First-principles data

sulvanite-type Cu3TaTe4(110) on top of cubic KBr(110) by r²SCAN+rVV10 with HSE06 band edges → barrier height for holes going from Cu3TaTe4 to KBr 2.59 eV, barrier height for electrons going from KBr to Cu3TaTe4 -1.29 eV
trigonal Ge2As2Te5(0001) on top of orthorhombic CaH2(001) by r²SCAN+rVV10 with HSE06 band edges → barrier height for holes going from Ge2As2Te5 to CaH2 0.81 eV, barrier height for electrons going from CaH2 to Ge2As2Te5 -2.87 eV